HSE03 run on As2B3Sb (space group I-4m2, tetragonal) finished: calculated min. direct gap = 1.367 eV
GGA-PBEsol run on Ca2Ga3Ge (space group Cm, monoclinic) finished: room-temperature resistivity = 49.1 μΩ·cm